Computed values

Crystal & Space group & Case & expt. & Theory & Remark & Result \\
\hline
orthorhombic Fe$_6$Al$_3$VSi$_2$ & Cmmm & - & - & HSE06 & - & density of electronic states g(E) within roughly 0.4 eV on either side of the Fermi level 0.294 states/eV per atom \\
rhombohedral Mg$_3$Pb$_4$S$_7$ & R$\bar{3}$m & [0001] axis strained uniaxially by +2.25% & - & r2SCAN+SOC & - & density of electronic states g(E) within roughly 0.4 eV on either side of the Fermi level 0.053 states/eV per atom \\
CaLaRhPd & C2 & - & - & GGA-PBEsol & doubtful: it relaxed to a cell whose proportions differ from the given one's by over 8% & density of electronic states g(E) within roughly 0.4 eV on either side of the Fermi level 0.390 states/eV per atom; Γ-point frequency of the computational cell's topmost phonon branch 192.6 cm-1 \\
tetragonal CaLa$_2$InS & P4/mmm & - & - & r²SCAN & - & density of electronic states g(E) within roughly 0.4 eV on either side of the Fermi level 0.589 states/eV per atom; Γ-point frequency of the computational cell's topmost phonon branch 393.7 cm-1 \\
monoclinic TiTe$_3$ & P2$_1$/m & - & - & HSE06+D3(BJ) & - & density of electronic states g(E) within roughly 0.4 eV on either side of the Fermi level 0.253 states/eV per atom \\
trigonal Ga$_3$N$_2$As & P3m1 & -1% biaxial strain parallel to (10$\bar{1}$0) & - & r²SCAN & - & density of electronic states g(E) within roughly 0.4 eV on either side of the Fermi level 0.074 states/eV per atom; strain energy per atom 2.402 meV/atom; average in-plane normal stress (+ tensile, − compressive) -2.613 GPa \\
TaSn3S4Se4 & P3m1 & - & - & SCAN+rVV10 & - & density of electronic states g(E) within roughly 0.4 eV on either side of the Fermi level 0.240 states/eV per atom \\
monoclinic Ga$_4$NAs$_3$ & Cm & - & - & r²SCAN & - & density of electronic states g(E) within roughly 0.4 eV on either side of the Fermi level 0.050 states/eV per atom \\
monoclinic Sn$_4$Se$_3$S$_3$ & P2/m & - & - & LDA & - & density of electronic states g(E) within roughly 0.4 eV on either side of the Fermi level 0.421 states/eV per atom; mixing enthalpy with respect to R$\bar{3}$m Sn$_2$Se$_3$ and R$\bar{3}$m Sn$_2$S$_3$ 7.202 meV/atom \\
monoclinic Zn$_2$CdGe$_3$As$_6$ & C2 & - & - & GGA-PBEsol & - & density of electronic states g(E) within roughly 0.4 eV on either side of the Fermi level 0.134 states/eV per atom \\
tetragonal HfRh$_2$Ga & I4/mmm & - & - & r²SCAN & - & density of electronic states g(E) within roughly 0.4 eV on either side of the Fermi level 0.540 states/eV per atom; Γ-point frequency of the computational cell's topmost phonon branch 205.7 cm-1 \\
tetragonal GeP & - & - & - & LDA & - & density of electronic states g(E) within roughly 0.4 eV on either side of the Fermi level 0.215 states/eV per atom \\
orthorhombic MgHfIr$_2$ & Immm & - & - & AM05 & - & density of electronic states g(E) within roughly 0.4 eV on either side of the Fermi level 0.227 states/eV per atom \\
triclinic TaMo$_4$ & P$\bar{1}$ & - & - & BLYP & - & density of electronic states g(E) within roughly 0.4 eV on either side of the Fermi level 0.544 states/eV per atom \\
rhombohedral Ge$_3$La$_2$S$_6$ & R3m & - & - & r²SCAN & - & density of electronic states g(E) within roughly 0.4 eV on either side of the Fermi level 0.258 states/eV per atom \\
trigonal HfMo$_3$Se$_2$Te$_6$ & P3m1 & - & - & LDA & - & density of electronic states g(E) within roughly 0.4 eV on either side of the Fermi level 0.280 states/eV per atom \\
magnetite (Fe$_3$O$_4$) & Fd$\bar{3}$m & at 10 GPa & - & r²SCAN & - & density of electronic states g(E) within roughly 0.4 eV on either side of the Fermi level 0.438 states/eV per atom; electron spin polarization in an energy window around E$_F$ -99.37 % \\
orthorhombic CuPSe & Pnma & - & - & HSE12s & - & density of electronic states g(E) within roughly 0.4 eV on either side of the Fermi level 0.089 states/eV per atom \\
trigonal SnW$_4$S$_3$Se$_7$ & P3m1 & - & - & GFN1-xTB (tight binding) & - & density of electronic states g(E) within roughly 0.4 eV on either side of the Fermi level 0.364 states/eV per atom; shear modulus (VRH average) 32.52 GPa; aggregate Young's modulus Y (VRH) 84.26 GPa; single-crystal elastic constant C11 148.5 GPa; single-crystal elastic constant C12 15.42 GPa; single-crystal elastic constant C13 44.83 GPa \\
monoclinic SrCaCoAl & Cm & - & - & HSE06 & - & density of electronic states g(E) within roughly 0.4 eV on either side of the Fermi level 0.640 states/eV per atom \\
monoclinic CoNi$_3$ & C2/m & - & CoNi3 (Fm-3m): ordered moment = 1.9 μB (for Co, neutron diffraction) & HSE03 & doubtful: the cell isn't fully relaxed & density of electronic states g(E) within roughly 0.4 eV on either side of the Fermi level 0.412 states/eV per atom; electron spin polarization in an energy window around E$_F$ -48.55 %; highest spin moment of any atom 2.165 μB \\
monoclinic Nb$_{10}$SnPb & C2/m & uniaxial ε_[100] = -2.25%, ε$_⊥$ = 0 & - & HSEsol & - & density of electronic states g(E) within roughly 0.4 eV on either side of the Fermi level 0.613 states/eV per atom; strain energy per atom 7.202 meV/atom; axial stress under uniaxial loading (tensile positive) -5.803 GPa \\
InGa5NPBi4 & Pmm2 & on the lattice of InGa5NPSb4 & - & r2SCAN+D3(BJ) & - & density of electronic states g(E) within roughly 0.4 eV on either side of the Fermi level 0.100 states/eV per atom \\
orthorhombic Zr$_2$N & Pnnm & - & - & HISS & - & density of electronic states g(E) within roughly 0.4 eV on either side of the Fermi level 0.337 states/eV per atom \\
Ca2Ir2Ag & Immm & - & - & GGA-PBEsol & - & density of electronic states g(E) within roughly 0.4 eV on either side of the Fermi level 0.557 states/eV per atom; Γ-point frequency of the computational cell's topmost phonon branch 234.2 cm-1 \\
Hf4Nb4ZnIn & Cmmm & - & - & HSE06 & - & density of electronic states g(E) within roughly 0.4 eV on either side of the Fermi level 0.762 states/eV per atom; shear modulus (VRH average) 55.30 GPa; aggregate Young's modulus Y (VRH) 145.0 GPa; Γ-point frequency of the computational cell's topmost phonon branch 232.1 cm-1; mixing enthalpy with respect to I4/mmm Hf$_2$Nb$_2$In and I4/mmm Hf$_2$Nb$_2$Zn 4.701 meV/atom; ν (Hill average) 0.311 \\
tetragonal TaNbCo$_6$Al$_4$ & I4/mmm & -1.5% biaxial strain parallel to (001) & - & HSEsol & - & density of electronic states g(E) within roughly 0.4 eV on either side of the Fermi level 0.310 states/eV per atom; strain energy per atom 7.635 meV/atom; average in-plane normal stress (+ tensile, − compressive) -7.085 GPa \\
FrRbSe2S2 & C2/m & - & - & GGA-PBEsol & - & density of electronic states g(E) within roughly 0.4 eV on either side of the Fermi level 0.459 states/eV per atom; Γ-point frequency of the computational cell's topmost phonon branch 387.0 cm-1 \\
triclinic Ir$_2$SnGeTe$_8$ & P$\bar{1}$ & - & - & LDA & - & density of electronic states g(E) within roughly 0.4 eV on either side of the Fermi level 0.439 states/eV per atom \\
Cu3Nb2O8 & P-1 & - & - & GGA-PBEsol & not the ground state; doubtful: two programs disagree under PBEsol & density of electronic states g(E) within roughly 0.4 eV on either side of the Fermi level 0.295 states/eV per atom \\
triclinic Pd$_2$Au$_8$InSn & P$\bar{1}$ & - & - & BEEF-vdW & - & density of electronic states g(E) within roughly 0.4 eV on either side of the Fermi level 0.334 states/eV per atom \\
orthorhombic LaCuAuGe$_2$ & F222 & - & - & TM & - & density of electronic states g(E) within roughly 0.4 eV on either side of the Fermi level 0.271 states/eV per atom \\